First-principles data

Formula; Space group; Case; Functional; Remark; Result
NiPt6Mg5; Immm; -; r2SCAN+rVV10; -; density of states N(E) averaged over approximately E_F ± 0.4 eV 0.451 states/eV per atom
Sn3AgZr5; P6_3/mcm; Cd_Ag defect, 1 in 4; HSE06; -; density of states N(E) averaged over approximately E_F ± 0.4 eV 0.579 states/eV per atom
AgIrZrSc; F-43m; -; HSEsol; -; density of states N(E) averaged over approximately E_F ± 0.4 eV 0.573 states/eV per atom
Nb4BSi; P4/mcc; W substituting for Nb, 1 in 16; optB88-vdW; doubtful: the cells may differ in a second way, such as a distortion that only some of them made, so their differences needn't come from the stated change; density of states N(E) averaged over approximately E_F ± 0.4 eV 0.513 states/eV per atom
Cu2Al3; P-3m1; Ga substituting for Al (6-fold site), 1 in 18; r²SCAN; -; density of states N(E) averaged over approximately E_F ± 0.4 eV 0.232 states/eV per atom
Fe8V4Y; I4/mmm; -; PBEsol; -; "density of states N(E) averaged over approximately E_F ± 0.4 eV 1.184 states/eV per atom; spin polarization around the Fermi energy -4.68 %; largest local spin magnetic moment μ_spin 1.316 μ_B"
Ga2Pt9Fe; P4/mmm; v_Pt^{0} defect (site 3 of 4), 48-atom cell; r2SCAN+rVV10; not the ground state; "density of states N(E) averaged over approximately E_F ± 0.4 eV 0.601 states/eV per atom; spin polarization around the Fermi energy 3.57 %; net spin magnetisation per cell 19.97 μ_B; largest local spin magnetic moment μ_spin 3.637 μ_B"
AlIrTh; P31m; Fe_Ir defect (next to 3 Al and 6 Th), 1 in 9; PBEsol; -; density of states N(E) averaged over approximately E_F ± 0.4 eV 0.685 states/eV per atom
BaAgAlH6; F-43m; Cd substituting for Al, 1 in 4; TPSS; -; density of states N(E) averaged over approximately E_F ± 0.4 eV 0.075 states/eV per atom
Zn2PdPt5; Pbam; Zn_Pt^{0} defect (site 3 of 3), 32-atom cell; HSE06; -; density of states N(E) averaged over approximately E_F ± 0.4 eV 0.585 states/eV per atom
InWTi2; P4/mmm; W_Ti^{0} defect, 32-atom cell; r²SCAN; -; density of states N(E) averaged over approximately E_F ± 0.4 eV 0.573 states/eV per atom
Ta2Se; P4/nmm; Cl_Se defect, 1 in 8; LDA; -; density of states N(E) averaged over approximately E_F ± 0.4 eV 0.641 states/eV per atom
Zn8RuMg3; P3m1; -; r2SCAN-L; -; density of states N(E) averaged over approximately E_F ± 0.4 eV 0.251 states/eV per atom
NbZrCN; P4mm; -; LDA; -; density of states N(E) averaged over approximately E_F ± 0.4 eV 0.354 states/eV per atom
Zn3Zr2; P4/mbm; Zr_i^{0} defect, 30-atom cell; PBEsol; -; density of states N(E) averaged over approximately E_F ± 0.4 eV 0.675 states/eV per atom
TaV2; P63/mmc; -; PBEsol; -; density of states N(E) averaged over approximately E_F ± 0.4 eV 0.985 states/eV per atom
ZrRu17; C2/m; middle pair; optB88-vdW; -; density of states N(E) averaged over approximately E_F ± 0.4 eV 0.906 states/eV per atom
GaLa; C2/c; -; OFR2; -; density of states N(E) averaged over approximately E_F ± 0.4 eV 1.014 states/eV per atom
Rb2NbCl6; Fm-3m; neutral He interstitial, 36-atom cell; HSE12; doubtful: the run may have ended in a false, metastable or unconverged electronic or spin state; density of states N(E) averaged over approximately E_F ± 0.4 eV 0.372 states/eV per atom
AgPd4O8; C2/m; -; PBEsol; -; "density of states N(E) averaged over approximately E_F ± 0.4 eV 0.498 states/eV per atom; VRH shear modulus G 16.59 GPa; E_Hill 45.81 GPa; Hill-averaged Poisson ratio 0.381; longitudinal acoustic velocity (polycrystalline average) 3.733 km s⁻¹; polycrystalline transverse sound velocity 1.637 km s⁻¹"
In2NiY6; P-62m; Ta_Y defect (14-fold site), 1 in 18; PBEsol; -; density of states N(E) averaged over approximately E_F ± 0.4 eV 1.235 states/eV per atom
Sc5Si3; P63/mcm; Bi substituting for Sc (8-fold site), 5% Bi; TM; -; density of states N(E) averaged over approximately E_F ± 0.4 eV 0.667 states/eV per atom
MnSrBa2S6; Fm-3m; -; OFR2; -; "density of states N(E) averaged over approximately E_F ± 0.4 eV 0.756 states/eV per atom; spin polarization around the Fermi energy -2.49 %; largest local spin magnetic moment μ_spin 2.736 μ_B"
Ru3CoNiAl5; P4mm; neutral N interstitial, 40-atom cell; r2SCAN+rVV10; -; density of states N(E) averaged over approximately E_F ± 0.4 eV 0.423 states/eV per atom